DFT results

| Compound | System | Method | Remark | Result |
|---|---|---|---|---|
| amorphous InGaZnO_x (In/Ga/Zn molar ratio 3/2/1) | O atom (bonded to 4 In at 2.09 to 2.42 Å), defect-free, quenched sample 4 | r2SCAN meta-GGA | such values missed their lab check; a learned potential made the glass | C_Q(¹⁷O) 3.15 MHz; electric-field-gradient (EFG) asymmetry η 0.52 |
| amorphous indium-gallium oxide (2:1 In:Ga) | O atom (bonded to 4 In; 3.16 Å from the defect) at interstitial H (charge -1; as H on metal; nearest metals In at 1.8 Å, In at 2.0 Å, In at 2.1 Å, Ga at 3.2 Å and In at 3.5 Å) | r2SCAN meta-GGA | such values missed their lab check; a learned potential made the glass; usually not the lowest form at this charge | C_Q(¹⁷O) 2.59 MHz; electric-field-gradient (EFG) asymmetry η 0.67 |
| amorphous InGaZnO_x (In/Ga/Zn molar ratio 2/1/3) | O atom (bonded to 2 In, 1 Ga and 1 Zn; 3.82 Å from the defect) at interstitial H (charge +1; as a hydroxyl; nearest metals Zn at 2.4 Å, In at 2.5 Å, Zn at 2.7 Å, In at 2.7 Å and Ga at 3.0 Å) | r2SCAN meta-GGA | such values missed their lab check; a learned potential made the glass; includes a lasting rearrangement of the glass | C_Q(¹⁷O) 3.60 MHz; electric-field-gradient (EFG) asymmetry η 0.76 |
| amorphous InGaZnO_x (In/Ga/Zn molar ratio 5/1/6) | O atom (bonded to 1 In and 3 Zn; 2.86 Å from the defect) at an O vacancy (charge 0; the missing O was bonded to 2 In and 2 Zn; nearest metals In at 1.7 Å, Zn at 1.7 Å, In at 2.4 Å, Zn at 2.7 Å and Zn at 3.1 Å) | LAK on r²SCAN geometries | such values missed their lab check; a learned potential made the glass; the sign means little, as η is near 1 | C_Q(¹⁷O) 2.69 MHz |
| amorphous Ga-Zn oxide (Ga:Zn = 1:5) | O atom (bonded to 2 Ga and 1 Zn; to 2 Ga and 2 Zn without the defect; 2.92 Å from the defect) at an O vacancy holding one H (charge +1; as H on metal; the missing O was bonded to 2 Ga and 1 Zn; nearest metals Ga at 1.7 Å, Zn at 2.0 Å, Ga at 2.9 Å, Zn at 3.1 Å and Ga at 3.4 Å) | HSE06 on r²SCAN geometries | such values missed their lab check; a learned potential made the glass; the sign means little, as η is near 1 | C_Q(¹⁷O) 4.43 MHz |
| amorphous InGaZnO_x (In/Ga/Zn molar ratio 1/4/1) | O atom (bonded to 2 In and 1 Ga; 2.70 Å from the defect) at interstitial H (charge -1; as H on metal; nearest metals Ga at 1.6 Å, Zn at 1.8 Å, Ga at 2.8 Å, Ga at 2.9 Å and In at 3.1 Å) | LAK on r²SCAN geometries | such values missed their lab check; a learned potential made the glass; usually not the lowest form at this charge; includes a lasting rearrangement of the glass | C_Q(¹⁷O) 4.80 MHz |
| amorphous indium-zinc oxide (1:5 In:Zn) | O atom (bonded to 4 Zn; 3.39 Å from the defect) at an O vacancy holding one H (charge +1; as H on metal; the missing O was bonded to 4 Zn; nearest metals Zn at 1.9 Å, Zn at 1.9 Å, Zn at 2.1 Å, Zn at 2.6 Å and Zn at 3.2 Å) | HSE06 on r²SCAN geometries | such values missed their lab check; a learned potential made the glass | C_Q(¹⁷O) -2.39 MHz |
| amorphous InGaZnO_x (In/Ga/Zn molar ratio 1/2/1) | O atom (bonded to 2 Ga and 1 Zn; 3.66 Å from the defect) at interstitial H (charge +1; as a hydroxyl; nearest metals Ga at 2.4 Å, Ga at 2.5 Å, In at 2.6 Å, Ga at 2.7 Å and In at 3.0 Å) | r2SCAN meta-GGA | such values missed their lab check; a learned potential made the glass | C_Q(¹⁷O) 5.20 MHz; electric-field-gradient (EFG) asymmetry η 0.66 |
| amorphous Ga-Zn oxide (Ga:Zn = 1:1) | O atom (bonded to 1 Ga and 3 Zn; 3.57 Å from the defect) at an O vacancy holding one H (charge -1; as H on metal; the missing O was bonded to 1 Ga and 3 Zn; nearest metals Zn at 1.7 Å, Zn at 1.9 Å, Ga at 2.2 Å, Zn at 2.6 Å and Ga at 3.2 Å) | r2SCAN meta-GGA | such values missed their lab check; a learned potential made the glass; metals trap two of the electrons | C_Q(¹⁷O) 4.25 MHz; electric-field-gradient (EFG) asymmetry η 0.47 |
| amorphous indium-zinc oxide (1:3 In:Zn) | O atom (bonded to 1 In and 3 Zn at 1.97 to 2.22 Å), defect-free, quenched sample 6 | HSE06 on r²SCAN geometries | such values missed their lab check; a learned potential made the glass | C_Q(¹⁷O) -2.97 MHz |
| amorphous InGaZnO_x (In/Ga/Zn molar ratio 5/1/3) | O atom (bonded to 1 In and 3 Zn; 3.14 Å from the defect) at interstitial H (charge -1; as H on metal; nearest metals Zn at 1.7 Å, In at 1.9 Å, Zn at 2.5 Å, Ga at 2.9 Å and In at 3.2 Å) | HSE06 on r²SCAN geometries | such values missed their lab check; a learned potential made the glass; usually not the lowest form at this charge | C_Q(¹⁷O) 2.50 MHz |
| amorphous gallium-zinc oxide (1:2 Ga:Zn) | O atom (bonded to 1 Ga and 3 Zn; 2.68 Å from the defect) at an O vacancy (charge 0; the missing O was bonded to 1 Ga and 3 Zn; nearest metals Zn at 1.4 Å, Ga at 1.7 Å, Zn at 2.5 Å, Zn at 2.7 Å and Zn at 2.8 Å) | r2SCAN meta-GGA | such values missed their lab check; a learned potential made the glass | C_Q(¹⁷O) -1.23 MHz; electric-field-gradient (EFG) asymmetry η 0.65 |
| amorphous In-Ga-Zn oxide (In:Ga:Zn = 1:3:6) | O atom (bonded to 2 Ga and 1 Zn; 2.64 Å from the defect) at an O vacancy holding one H (charge -1; as H on metal; the missing O was bonded to 1 Ga and 3 Zn; nearest metals Zn at 1.7 Å, Ga at 1.8 Å, Zn at 2.1 Å, Zn at 2.1 Å and Ga at 3.4 Å) | LAK on r²SCAN geometries | such values missed their lab check; a learned potential made the glass; it may ionize in a larger cell; metals trap two of the electrons, and in HSE06 such forms are almost never as stable as charge +1 | C_Q(¹⁷O) 4.29 MHz |
| amorphous indium-zinc oxide (2:1 In:Zn) | O atom (bonded to 2 In and 1 Zn; 2.91 Å from the defect) at an O vacancy holding one H (charge +1; as H on metal; the missing O was bonded to 3 In; nearest metals In at 2.1 Å, In at 2.2 Å, In at 2.5 Å, Zn at 3.1 Å and Zn at 3.1 Å) | r2SCAN meta-GGA | such values missed their lab check; a learned potential made the glass | C_Q(¹⁷O) 3.13 MHz; electric-field-gradient (EFG) asymmetry η 0.62 |
| amorphous indium-zinc oxide (1:1 In:Zn) | O atom (bonded to 2 In and 2 Zn at 1.95 to 2.47 Å), defect-free, quenched sample 5 | HSE06 on r²SCAN geometries | such values missed their lab check; a learned potential made the glass | C_Q(¹⁷O) 4.82 MHz |
| amorphous In-Ga oxide (In:Ga = 1:1) | O atom (bonded to 1 In and 2 Ga; 2.40 Å from the defect) at an O vacancy (charge +2; the missing O was bonded to 1 In and 2 Ga; nearest metals Ga at 1.7 Å, Ga at 1.8 Å, In at 2.1 Å, Ga at 2.9 Å and Ga at 3.2 Å) | LAK on r²SCAN geometries | such values missed their lab check; a learned potential made the glass; includes a lasting rearrangement of the glass | C_Q(¹⁷O) 4.85 MHz |
| amorphous In-Ga oxide (In:Ga = 1:5) | O atom (bonded to 3 Ga at 1.83 to 2.02 Å), defect-free, quenched sample 8 | HSE06 on r²SCAN geometries | such values missed their lab check; a learned potential made the glass | C_Q(¹⁷O) 5.52 MHz |
| amorphous InGaZnO_x (In/Ga/Zn molar ratio 2/3/1) | O atom (bonded to 1 In and 2 Zn; 3.65 Å from the defect) at interstitial H (charge -1; as a hydroxyl; nearest metals Zn at 2.4 Å, Ga at 2.6 Å, In at 2.7 Å, In at 2.8 Å and Ga at 3.0 Å) | r2SCAN meta-GGA | such values missed their lab check; a learned potential made the glass; it may ionize in a larger cell; metals trap two of the electrons, and in HSE06 such forms are almost never as stable as charge +1 | C_Q(¹⁷O) 3.82 MHz; electric-field-gradient (EFG) asymmetry η 0.31 |
| amorphous In-Zn oxide (In:Zn = 1:2) | O atom (bonded to 1 In and 3 Zn; 3.19 Å from the defect) at an O vacancy holding one H (charge +1; as H on metal; the missing O was bonded to 1 In and 3 Zn; nearest metals Zn at 1.9 Å, Zn at 2.0 Å, In at 2.3 Å, Zn at 2.6 Å and Zn at 3.4 Å) | r2SCAN meta-GGA | such values missed their lab check; a learned potential made the glass | C_Q(¹⁷O) 4.02 MHz; electric-field-gradient (EFG) asymmetry η 0.25 |
| amorphous InGaZnO<sub>4</sub> | O atom (neighbours In at 2.11 Å (which has 6 O), In at 2.11 Å (5 O), In at 2.15 Å (6 O); 2.52 Å from the defect) at an O vacancy holding one H (charge -1; as H on metal; the missing O was bonded to 2 In and 2 Zn; nearest metals Zn at 1.8 Å, Zn at 2.0 Å, In at 2.1 Å, In at 2.6 Å and Zn at 3.8 Å) | r2SCAN meta-GGA | such values missed their lab check; a learned potential made the glass; it may ionize in a larger cell; metals trap two of the electrons, and in HSE06 such forms are almost never as stable as charge +1 | C_Q(¹⁷O) 5.44 MHz; electric-field-gradient (EFG) asymmetry η 0.15 |
| amorphous gallium-zinc oxide (2:1 Ga:Zn) | O atom (bonded to 4 Ga at 1.82 to 2.24 Å), defect-free, quenched sample 5 | r2SCAN meta-GGA | such values missed their lab check; a learned potential made the glass | C_Q(¹⁷O) 3.16 MHz; electric-field-gradient (EFG) asymmetry η 0.45 |
| amorphous InGaZnO_x (In/Ga/Zn molar ratio 3/1/1) | O atom (bonded to 3 In and 1 Ga; 3.99 Å from the defect) at an O vacancy (charge 0; the missing O was bonded to 2 In and 1 Ga; nearest metals In at 1.4 Å, Ga at 1.8 Å, In at 2.9 Å, In at 3.3 Å and Zn at 3.5 Å) | r2SCAN meta-GGA | such values missed their lab check; a learned potential made the glass; includes a lasting rearrangement of the glass | C_Q(¹⁷O) -2.42 MHz; electric-field-gradient (EFG) asymmetry η 0.42 |
| amorphous In-Ga oxide (In:Ga = 1:2) | O atom (bonded to 2 In and 1 Ga; 2.67 Å from the defect) at an O vacancy (charge +2; the missing O was bonded to 2 In and 2 Ga; nearest metals Ga at 2.3 Å, In at 2.4 Å, Ga at 2.4 Å, In at 2.4 Å and Ga at 3.3 Å) | r2SCAN meta-GGA | such values missed their lab check; a learned potential made the glass | C_Q(¹⁷O) 4.29 MHz; electric-field-gradient (EFG) asymmetry η 0.44 |
| amorphous gallium-zinc oxide (5:1 Ga:Zn) | O atom (of a hydroxyl; neighbours Ga at 1.86 Å (which has 4 O), Ga at 1.89 Å (4 O); H at 1.001 Å; 1.0 Å from the defect) at an O vacancy holding two H (charge +2; as one H on metal and a hydroxyl; the missing O was bonded to 3 Ga; nearest metals Ga at 1.6 Å, Ga at 2.6 Å, Ga at 3.0 Å, Ga at 3.3 Å and Ga at 3.3 Å) | LAK on r²SCAN geometries | such values missed their lab check; a learned potential made the glass | C_Q(¹⁷O) 5.13 MHz; electric-field-gradient (EFG) asymmetry η 0.66 |